{"compound": "Ni5Pt7", "space_group": "C2", "method": "r²SCAN", "density [g cm⁻³]": 16.9}
{"compound": "La6CoSn2S14", "space_group": "P3", "method": "r²SCAN", "electron DOS mass mde [m₀]": 10, "effective density of states in the conduction band at 300 K [cm^-3]": 8.4e+20, "separation between the lowest conduction band and the next one of the same spin [eV]": 0.60, "absolute energy difference between the majority- and minority-spin conduction band edges [eV]": 0.87, "effective mass (holes) [m₀]": 4.6, "valence-band density-of-states effective mass [m₀]": 6.2}